Calculated properties

Within rMS-RPBEl, CaPdAgPb2 (I-4m2) is found to have a density of states within about 0.2 eV of the Fermi level of 0.471 states/eV per atom.
Within LDA, Li$_{6}$PO$_{5}$I (F$\bar{4}$3m) is found to have a hole mass (harmonic mean over directions) of 3.058 m_e.
Within r²SCAN, W4Ru3Al (Pmmm) is found to have a density of 14.74 g/cm³, a mean distance to the nearest neighbour of 2.672 Å, a lattice constant a of 2.817 Å, a lattice constant b of 4.624 Å, a lattice constant c of 9.216 Å and a mean distance from the W site to its first shell of neighbours of 2.850 Å.
Co$_{3}$AsO$_{8}$ (R$\bar{3}$m) (at a pressure of 5 GPa) was studied in PBEsol+DMFT, where its largest lasting moment of a d shell in the paramagnet equals 0.641 μB, its largest instantaneous moment of a d shell equals 1.424 μB and its mass enhancement of the quasiparticles equals 2.180.
Within BEEF-vdW, FeTi2Si2 (P4/mbm) (+1.5% biaxial strain in the (100) plane, other dimensions held) is found to have a net moment of 0.2 μB/atom.
Within HSE06, the Fe-Au compound Fe$_{8}$Au (Immm) (ferromagnetic (001) planes stacked antiferromagnetically) (remark: doubtful: the cells may differ in a second way, such as a distortion that only some of them made, so their differences needn't come from the stated change) is found to have a density of states within about 0.4 eV of the Fermi level of 0.561 states/eV per atom and a largest spin moment on one atom of 3.011 μB.
Within r2SCAN+D3(BJ), gallium(II) selenide (GaSe) (F$\bar{4}$3m) is found to have a density of states within about 0.2 eV of the Fermi level of 0.764 states/eV per atom, a mean Fermi velocity of 4.148 10⁵ m/s and an energy relative to the I4/mmm structure of 269.2 meV/atom.
the hafnium boride Hf$_{3}$B$_{4}$ (Immm) (at a pressure of 5 GPa) was studied in r²SCAN, where its lattice constant a equals 3.159 Å, its lattice constant b equals 3.469 Å, its lattice constant c equals 14.50 Å, its density equals 12.10 g/cm³, its mean distance to the nearest neighbour equals 2.111 Å and its shortest distance from Hf to its first shell of neighbours equals 2.464 Å.